Simulation summary

amorphous HfO2 with 6.7 OH per nm², after replacing 1.7 OH per nm² by Br, reaction OH(surface) + HBr(g) → Br(surface) + H2O(g), 1.20 nm² cell by rev-vdW-DF2//r2SCAN+rVV10 (remark: not checked against measurements; a rebuilt layer, which a real surface needn't reach; one patch of a glass that a learned potential made) → mean ΔE_rxn from zero up to this coverage -0.54 eV, interval-averaged reaction energy (coverage from 0.8/nm² to the current coverage) -0.42 eV
initially clean α-Al2O3(0001) surface with 7.3 O atoms per nm² each replaced by 2 F, reaction O(surface) + 2 HF(g) → 2 F(surface) + H2O(g), surface unit cell of 1.37 nm² by r2SCAN+rVV10 (remark: not checked against measurements; a rebuilt layer, which a real surface needn't reach) → mean ΔE_rxn from zero up to this coverage -2.37 eV, interval-averaged reaction energy (coverage from 5.1/nm² to the current coverage) -1.70 eV